Q: What does MACE-MPA-0 (machine-learned potential) give for NaLiTiTeO$_6$ (space group R3, No. 146)?
A: The Hill shear modulus is 31.24 GPa, the modulus of elasticity (Hill average) is 77.03 GPa, the elastic constant C$_{11}$ is 189.4 GPa, the elastic constant C$_{12}$ is 74.44 GPa, the elastic constant C$_{13}$ is 5.67 GPa and the elastic constant C$_{33}$ is 37.17 GPa.

Q: What does SCAN give for WAlO$_4$ (space group Cmmm, No. 65) (remark: doubtful: it includes the strain energy of another functional's geometry)?
A: The total energy with respect to the C2/m structure is 49.57 meV atom⁻¹.

Task: estimate the DFT-PBEsol result for CuAsTe (space group Pmn21) (remark: without LO-TO splitting).
Answer: highest Γ-point phonon frequency 207 1/cm

Task: estimate the r²SCAN+rVV10 result for Hg$_2$MgSe$_2$Te (space group Immm, No. 71).
Answer: formation energy -0.45 eV atom⁻¹

Q: What does r²SCAN+rVV10 give for lead niobate (space group C2/m, No. 12) (+3% (001) biaxial strain, out-of-plane dimension fixed)?
A: The E(ε) − E(0) is 21.00 meV atom⁻¹ and the average in-plane stress (tensile positive) is 7.227 GPa.

Task: estimate the PET-OMat-S (machine-learned potential) result for NaAlAsH (space group P63mc) (remark: without LO-TO splitting).
Answer: highest Γ-point phonon frequency 1618 1/cm

Q: What does SevenNet-0 (machine-learned potential) give for wurtzite cadmium monoxide (initial space group Cmc21)?
A: The formation energy is -1.03 eV atom⁻¹.
In the lab, CdO (Fm-3m) shows a formation enthalpy of -254.6 kJ/mol (298 K).

Task: estimate the DFT-PBEsol result for Y$_2$Hf$_2$Ru$_3$Ir (space group I4mm, No. 107).
Answer: bulk modulus K 168 GPa

Task: estimate the hybrid DFT (HSE06) result for Rb$_2$SCl$_6$ (space group Fm$\bar{3}$m, No. 225).
Answer: computed energy gap 2.87 eV

Q: What does r²SCAN+SOC give for barium hafnium sulfide (space group C2/m, No. 12) (remark: doubtful)?
A: The harmonic mean of the directional hole effective masses is 0.468 m0.

Task: estimate the DFT (r2SCAN) result for K$_2$AgRhF$_6$ (space group Fm$\bar{3}$m, No. 225).
Answer: static dielectric constant κ 13.6

Q: What does r²SCAN+SOC give for Pt$_8$Ag (space group I4/mmm, No. 139)?
A: The density of electronic states g(E) within roughly 0.4 eV on either side of the Fermi level is 1.213 states/eV per atom.

Task: estimate the OFR2 result for AuGeAs (space group R3m, No. 160).
Answer: harmonic mean of the directional hole effective masses 0.218 m0

Task: estimate the HSEsol result for Pd3FeZn2 (space group P4/mmm).
Answer: computed energy gap 0.00 eV

Q: What does DFT (r2SCAN) give for β-nickel diarsenide?
A: The electron-phonon resistivity at 300 K is 16.2 μΩ cm.

Task: estimate the HSE12 result for Heusler ZrPd$_2$Al.
Answer: computed energy gap 0.00 eV
Measurements on ZrPd2Al (Fm-3m) find a band gap of 0 eV (Heusler, a metal, no gap).